Calculations on wolframite-type ScNbO4 (space group P2/c) (+3% biaxial strain in the (001) plane) with CHGNet 0.3.0 (machine-learned potential) yield a strain-induced change in total energy of 12.81 meV per atom and an average in-plane stress (tensile positive) of 5.367 GPa.

Calculations on VRuPtAu (space group Pmmm) (-3% biaxial strain in the (100) plane) with MACE-MPA-0 (machine-learned potential) yield a strain-induced change in total energy of 31.96 meV per atom and an average in-plane stress (tensile positive) of -12.41 GPa.

Calculations on orthorhombic RhBaSi₃ (space group Fmm2, no. 42) with GGA-PBEsol yield a mean atomic volume of 18.8 Å³ per atom.

Calculations on ScGe2GaSe5 (space group P3m1) with TASK yield a DOS within ~0.2 eV of EF of 0.293 states/eV per atom.

Calculations on tetragonal PtPdNb (space group I4mm, no. 107) with PET-OMat-S (machine-learned potential) yield a minimum optical phonon frequency ω_min at the Γ point (imaginary modes negative) of 122.3 1/cm.

With r2SCAN meta-GGA, we obtain for monoclinic Ge₃Si₆C (space group Cm, no. 8) (uniaxial strain ∥ [001]: -3%) a lattice parameter a of 12.43 Å, a cell parameter along the b axis of 3.776 Å, a unit-cell parameter c of 8.945 Å, a density of 3.589 g/cm3, a nearest-neighbor distance averaged over all atoms of 2.199 Å and a shortest bond length from C to its first coordination sphere of 1.986 Å.

With rMS-RPBEl, we obtain for VGe2 (space group I4/mmm) a DOS within ~0.2 eV of EF of 0.424 states/eV per atom and an average band velocity magnitude at EF of 4.970 10⁵ m/s.

Calculations on rhombohedral CaNa₄Sb₂ (space group R-3m, no. 166) with r²SCAN+rVV10 yield a direction-averaged hole mass mh (harmonic mean) of 0.509 m₀.

Calculations on tetragonal Zn₂HgCdS₄ (space group I-4, no. 82) with DFT-LDA yield a minimum optical phonon frequency ω_min at the Γ point (imaginary modes negative) of 48.73 1/cm.

With PBEsol0, we obtain for cubic Mg₄Te₃Se (space group Pm-3m, no. 221) a computed energy gap of 1.65 eV.

Calculations on tetragonal SnAl₄SiSe₂ (space group I-4, no. 82) with r2SCAN meta-GGA yield a mean atomic volume of 25.1 Å³ per atom.

With PBEsol+SOC, we obtain for SnGe4C (space group I-4m2) (+1.5% biaxial strain in the (001) plane) (remark: doubtful: the average over energy may be far from the value at the Fermi level itself, and can even change the other way) a DOS within ~0.2 eV of EF of 0.210 states/eV per atom.

With HSE06 hybrid DFT, we obtain for monoclinic RbFrSe₄ (space group C2/m, no. 12) (remark: doubtful: it relaxed to a cell whose proportions differ from the given one's by over 8%) a computed energy gap of 0.00 eV.

Calculations on rhombohedral InB₄NSb₄ (space group R3m, no. 160) with PBEsol+D3(BJ) yield a DOS within ~0.2 eV of EF of 0.075 states/eV per atom.

Calculations on trigonal GeSi₃ (space group P3m1, no. 156) (-2.4% (0001) biaxial strain) with GFN1-xTB (tight binding) yield a strain-induced change in total energy of 15.26 meV per atom and an average in-plane stress (tensile positive) of -4.648 GPa.

With HSE06 hybrid DFT, we obtain for tetragonal RuHf₄ (space group I4/m, no. 87) (P = 6 GPa) a mean atomic volume of 19.4 Å³ per atom.